DFT (r2SCAN) gives the substitutional-interstitial Mn-O pair (Mn on the Mo site) in cubic Mo (#229) (separated by 3.24 Å, 2 host atoms adjacent to both, 4 Mo around O, 108-site supercell) (remark: the functionals find different magnetic states; this functional magnetizes the host in some of these cells, perhaps spuriously) a magnetic moment of Mn of 3.50 μB and a magnetic moment of O of 0.00 μB. optB86b-vdW on r²SCAN geometries predicts that Mn on a lattice site (Mn_Re) in hexagonal Re (#194) has a magnetic moment of Mn of 1.39 μB. RPBE on r²SCAN geometries predicts that Mn migration by the vacancy mechanism in MoC (P-6m2) (on Mo's site, paired with a vacancy of Mo) has a magnetic moment of Mn (at the transition state) of 1.30 μB.